Calculated properties

PBEsol gives the band of the symmetric Si-O stretch of O bonded to C and Si (mixed with the Si-C stretch of CH2 bonded to C and Si; one mode per cell) at the reacting site after the step O-H* + Si(nPr)(OMe)3 → O-Si(nPr)(OMe)2* + MeOH on amorphous SiO2 with 4.1 OH/nm² (1.5 nm² surface cell) (remark: one small patch, and a learned potential made the glass; another conformer than in r2SCAN+rVV10; the product may have lower forms) a d_avg of the bonds involved in the stretching mode of 1.655 Å.